Calculated properties

a-InGaZnO<sub>4</sub> model prepared by cooling at 270 K/ps, O atom (neighbours Ga at 1.94 Å (which has 4 O), Zn at 2.03 Å (5 O), Ga at 2.04 Å (5 O), Zn at 2.07 Å (4 O); 2.33 Å from the defect) at interstitial H (charge 0; as H on metal; nearest metals Zn at 1.7 Å, In at 2.1 Å, Ga at 2.7 Å, Zn at 2.8 Å and Ga at 3.0 Å) by LAK on r²SCAN geometries (remark: a learned potential made the glass; the structure isn't a minimum in HSE06; this form is never the stable one in HSE06) -> A<sub>iso</sub>(¹⁷O) -34.3 MHz, smallest-magnitude principal component of the oxygen-17 hyperfine interaction -12.9 MHz, ¹⁷O hyperfine coupling A<sub>yy</sub> (intermediate-magnitude principal value) -13.1 MHz, principal ¹⁷O HFCC (largest in magnitude) -76.9 MHz
amorphous indium gallium oxide with an atomic In:Ga ratio of 3:1, O atom (neighbours Ga at 1.88 Å (which has 4 O), Ga at 1.88 Å (3 O), In at 2.13 Å (6 O); 2.85 Å from the defect) at an O vacancy (charge +1; the missing O was bonded to 2 In and 1 Ga; nearest metals Ga at 1.8 Å, In at 2.1 Å, In at 2.7 Å, In at 2.9 Å and In at 3.7 Å) by LAK on r²SCAN geometries (remark: not checked against measurements; a learned potential made the glass; this form is never the stable one in HSE06) -> A<sub>iso</sub>(¹⁷O) -66.7 MHz, smallest-magnitude principal component of the oxygen-17 hyperfine interaction -54.3 MHz, ¹⁷O hyperfine coupling A<sub>yy</sub> (intermediate-magnitude principal value) -54.5 MHz, principal ¹⁷O HFCC (largest in magnitude) -91.2 MHz
amorphous mixed oxide of indium, gallium and zinc in the atomic proportions 3:1:1, O atom (neighbours Zn at 2.09 Å (which has 4 O), In at 2.14 Å (4 O), In at 2.15 Å (6 O), In at 2.33 Å (5 O); 2.88 Å from the defect) at an O vacancy (charge +1; the missing O was bonded to 4 In; nearest metals In at 2.1 Å, In at 2.2 Å, In at 2.5 Å, In at 2.6 Å and In at 3.6 Å) by r2SCAN (remark: not checked against measurements; a learned potential made the glass; the structure isn't a minimum in HSE06; this form is never the stable one in HSE06) -> A<sub>iso</sub>(¹⁷O) -35.1 MHz, smallest-magnitude principal component of the oxygen-17 hyperfine interaction -23.8 MHz, ¹⁷O hyperfine coupling A<sub>yy</sub> (intermediate-magnitude principal value) -24.1 MHz, principal ¹⁷O HFCC (largest in magnitude) -57.4 MHz
amorphous mixed oxide of indium, gallium and zinc in the atomic proportions 1:1:4, O atom (neighbours Ga at 1.83 Å (which has 3 O), Ga at 1.88 Å (4 O), Zn at 2.09 Å (4 O); 2.86 Å from the defect) at an O vacancy (charge +1; the missing O was bonded to 1 Ga and 2 Zn; nearest metals Ga at 1.7 Å, Zn at 1.9 Å, Zn at 2.8 Å, Ga at 3.3 Å and Zn at 3.4 Å) by LAK on r²SCAN geometries (remark: not checked against measurements; a learned potential made the glass; this form is never the stable one in HSE06) -> A<sub>iso</sub>(¹⁷O) -40.4 MHz, smallest-magnitude principal component of the oxygen-17 hyperfine interaction -24.1 MHz, ¹⁷O hyperfine coupling A<sub>yy</sub> (intermediate-magnitude principal value) -24.5 MHz, principal ¹⁷O HFCC (largest in magnitude) -72.7 MHz
amorphous gallium zinc oxide with an atomic Ga:Zn ratio of 1:1, O atom (neighbours Zn at 1.89 Å (which has 3 O), Ga at 1.92 Å (4 O), Zn at 2.07 Å (4 O); 2.4 Å from the defect) at an O vacancy (charge +1; the missing O was bonded to 1 Ga and 2 Zn; nearest metals Zn at 1.7 Å, Ga at 1.9 Å, Zn at 2.1 Å, Ga at 3.1 Å and Ga at 3.4 Å) by HSE06 on r²SCAN geometries (remark: not checked against measurements; a learned potential made the glass; this form is never the stable one in HSE06) -> A<sub>iso</sub>(¹⁷O) -38.1 MHz, smallest-magnitude principal component of the oxygen-17 hyperfine interaction -30.8 MHz, ¹⁷O hyperfine coupling A<sub>yy</sub> (intermediate-magnitude principal value) -31.0 MHz, principal ¹⁷O HFCC (largest in magnitude) -52.6 MHz
amorphous indium gallium oxide with an atomic In:Ga ratio of 1:2, O atom (neighbours Ga at 1.84 Å (which has 3 O), Ga at 1.89 Å (5 O), Ga at 1.90 Å (4 O); 2.74 Å from the defect) at an O vacancy (charge +1; the missing O was bonded to 2 In and 2 Ga; nearest metals Ga at 1.8 Å, In at 2.1 Å, In at 2.2 Å, Ga at 2.5 Å and Ga at 3.8 Å) by HSE06 on r²SCAN geometries (remark: not checked against measurements; a learned potential made the glass; this form is never the stable one in HSE06) -> A<sub>iso</sub>(¹⁷O) -56.7 MHz, smallest-magnitude principal component of the oxygen-17 hyperfine interaction -45.8 MHz, ¹⁷O hyperfine coupling A<sub>yy</sub> (intermediate-magnitude principal value) -46.2 MHz, principal ¹⁷O HFCC (largest in magnitude) -78.1 MHz
amorphous mixed oxide of indium, gallium and zinc in the atomic proportions 1:3:6, O atom (neighbours Ga at 1.85 Å (which has 3 O), Zn at 2.02 Å (4 O), In at 2.18 Å (6 O); 3.07 Å from the defect) at an O vacancy (charge +1; the missing O was bonded to 1 In, 1 Ga and 2 Zn; nearest metals Ga at 1.9 Å, Zn at 2.0 Å, Zn at 2.3 Å, In at 2.8 Å and Ga at 3.5 Å) by LAK on r²SCAN geometries (remark: not checked against measurements; a learned potential made the glass; this form is never the stable one in HSE06) -> A<sub>iso</sub>(¹⁷O) -44.3 MHz, smallest-magnitude principal component of the oxygen-17 hyperfine interaction -28.0 MHz, ¹⁷O hyperfine coupling A<sub>yy</sub> (intermediate-magnitude principal value) -28.4 MHz, principal ¹⁷O HFCC (largest in magnitude) -76.6 MHz
Ga<sub>2</sub>O<sub>3</sub> in the amorphous phase, O atom (neighbours Ga at 1.86 Å (which has 5 O), Ga at 1.89 Å (3 O), Ga at 1.93 Å (5 O); 3.71 Å from the defect) at an O vacancy holding two H (charge +1; as one H on metal and a hydroxyl; the missing O was bonded to 3 Ga; nearest metals Ga at 2.0 Å, Ga at 2.2 Å, Ga at 2.6 Å, Ga at 2.7 Å and Ga at 2.9 Å) by LAK on r²SCAN geometries (remark: not checked against measurements; a learned potential made the glass; this form is never the stable one in HSE06) -> A<sub>iso</sub>(¹⁷O) -76.9 MHz, smallest-magnitude principal component of the oxygen-17 hyperfine interaction -66.9 MHz, ¹⁷O hyperfine coupling A<sub>yy</sub> (intermediate-magnitude principal value) -67.2 MHz, principal ¹⁷O HFCC (largest in magnitude) -96.7 MHz
amorphous gallium zinc oxide with an atomic Ga:Zn ratio of 1:5, O atom (neighbours Ga at 1.82 Å (which has 3 O), Zn at 1.91 Å (4 O), Zn at 1.92 Å (4 O); 2.76 Å from the defect) at an O vacancy (charge +1; the missing O was bonded to 2 Ga and 1 Zn; nearest metals Ga at 1.8 Å, Ga at 2.0 Å, Zn at 2.6 Å, Zn at 3.0 Å and Zn at 3.4 Å) by LAK on r²SCAN geometries (remark: not checked against measurements; a learned potential made the glass; this form is never the stable one in HSE06) -> A<sub>iso</sub>(¹⁷O) -61.3 MHz, smallest-magnitude principal component of the oxygen-17 hyperfine interaction -47.5 MHz, ¹⁷O hyperfine coupling A<sub>yy</sub> (intermediate-magnitude principal value) -47.7 MHz, principal ¹⁷O HFCC (largest in magnitude) -88.6 MHz
amorphous mixed oxide of indium, gallium and zinc in the atomic proportions 2:1:1, O atom (neighbours Ga at 1.91 Å (which has 4 O), Zn at 1.99 Å (4 O), Zn at 2.09 Å (4 O), In at 2.24 Å (5 O); 2.89 Å from the defect) at an O vacancy (charge +1; the missing O was bonded to 2 In and 2 Zn; nearest metals Zn at 2.2 Å, In at 2.2 Å, In at 2.3 Å, Zn at 2.5 Å and Zn at 3.5 Å) by r2SCAN (remark: not checked against measurements; a learned potential made the glass; it may ionize in a larger cell; this form is never the stable one in HSE06) -> A<sub>iso</sub>(¹⁷O) -58.0 MHz, smallest-magnitude principal component of the oxygen-17 hyperfine interaction -51.7 MHz, ¹⁷O hyperfine coupling A<sub>yy</sub> (intermediate-magnitude principal value) -51.9 MHz, principal ¹⁷O HFCC (largest in magnitude) -70.3 MHz
amorphous In-Ga-Zn oxide (In:Ga:Zn = 2:3:1), O atom (neighbours In at 2.06 Å (which has 6 O), In at 2.09 Å (4 O), In at 2.12 Å (6 O); 3.33 Å from the defect) at an O vacancy holding one H (charge 0; as H on metal; the missing O was bonded to 2 In and 2 Ga; nearest metals In at 1.7 Å, Zn at 1.8 Å, Ga at 2.2 Å, Ga at 3.2 Å and Ga at 3.6 Å) by HSE06 on r²SCAN geometries (remark: not checked against measurements; a learned potential made the glass; it may ionize in a larger cell; this form is never the stable one in HSE06) -> A<sub>iso</sub>(¹⁷O) -58.5 MHz, smallest-magnitude principal component of the oxygen-17 hyperfine interaction -47.8 MHz, ¹⁷O hyperfine coupling A<sub>yy</sub> (intermediate-magnitude principal value) -47.9 MHz, principal ¹⁷O HFCC (largest in magnitude) -79.6 MHz
amorphous gallium zinc oxide with an atomic Ga:Zn ratio of 5:1, O atom (neighbours Ga at 1.89 Å (which has 5 O), Ga at 1.91 Å (3 O), Ga at 2.02 Å (5 O), Zn at 2.39 Å (5 O); 2.32 Å from the defect) at an O vacancy (charge +1; the missing O was bonded to 3 Ga; nearest metals Ga at 1.6 Å, Ga at 2.7 Å, Ga at 2.8 Å, Ga at 3.1 Å and Ga at 3.4 Å) by LAK on r²SCAN geometries (remark: not checked against measurements; a learned potential made the glass; this form is never the stable one in HSE06) -> A<sub>iso</sub>(¹⁷O) -67.6 MHz, smallest-magnitude principal component of the oxygen-17 hyperfine interaction -57.2 MHz, ¹⁷O hyperfine coupling A<sub>yy</sub> (intermediate-magnitude principal value) -57.8 MHz, principal ¹⁷O HFCC (largest in magnitude) -87.7 MHz